Crystal	Symmetry	Method	Result	experimental value
tetragonal CaMo2Si2C	P4/mmm, tetragonal	DFT (PBE)	theoretical density 5.19 g cm⁻³; ΔE vs. competing phases 69 meV atom⁻¹; cohesive energy of the solid 5.55 eV per atom; DOS at the Fermi level 0.48 per eV per atom	-
antiperovskite Co3ZnC	-	DFT (PBE)	theoretical density 8.12 g cm⁻³; ΔE vs. competing phases 4 meV atom⁻¹; cohesive energy of the solid 4.82 eV per atom; DOS at the Fermi level 0.61 per eV per atom	-
hexagonal SmNiSb	P6_3/mmc, hexagonal	DFT (r2SCAN)	theoretical density 8.32 g cm⁻³; ΔE vs. competing phases 55 meV atom⁻¹; DOS at the Fermi level 0.43 per eV per atom	-
tetragonal Pd5CdSe	P4/mmm, tetragonal	DFT (r2SCAN)	theoretical density 10.47 g cm⁻³; ΔE vs. competing phases -31 meV atom⁻¹; cohesive energy of the solid 3.76 eV per atom; DOS at the Fermi level 0.34 per eV per atom	-
KGe2N3	Cmc21	DFT (r2SCAN)	theoretical density 4.80 g cm⁻³; ΔE vs. competing phases -69 meV atom⁻¹; cohesive energy of the solid 4.09 eV per atom	-
hexagonal RbLi3Pt6	P-62m, hexagonal	DFT (PBE)	theoretical density 10.76 g cm⁻³; ΔE vs. competing phases -42 meV atom⁻¹; cohesive energy of the solid 4.36 eV per atom; DOS at the Fermi level 0.32 per eV per atom	-
elpasolite Cs2NaLuCl6	-	r2SCAN+rVV10	theoretical density 3.83 g cm⁻³; ΔE vs. competing phases -32 meV atom⁻¹; cohesive energy of the solid 4.02 eV per atom	-
tetragonal ErClF2	P4_2/mnm, tetragonal	DFT (r2SCAN)	theoretical density 4.83 g cm⁻³; ΔE vs. competing phases 59 meV atom⁻¹	-
hexagonal NiPtSi	P-62m, hexagonal	DFT (r2SCAN)	theoretical density 12.40 g cm⁻³; ΔE vs. competing phases 31 meV atom⁻¹; cohesive energy of the solid 5.61 eV per atom; DOS at the Fermi level 0.24 per eV per atom	-
rhombohedral K3Cu3As2	R-3m, rhombohedral	r2SCAN+rVV10	theoretical density 3.99 g cm⁻³; ΔE vs. competing phases -6 meV atom⁻¹; cohesive energy of the solid 3.04 eV per atom	-
xenotime YPO4	I41/amd	DFT (r2SCAN)	theoretical density 4.25 g cm⁻³; ΔE vs. competing phases -193 meV atom⁻¹; cohesive energy of the solid 6.45 eV per atom	density = 4.307 g/cm³ (xenotime (zircon type), 299 K, X-ray density, X-ray diffraction)
orthorhombic V2Co2B6H	Amm2, orthorhombic	DFT (r2SCAN)	theoretical density 5.99 g cm⁻³; cohesive energy of the solid 5.72 eV per atom; DOS at the Fermi level 0.352 per eV per atom	-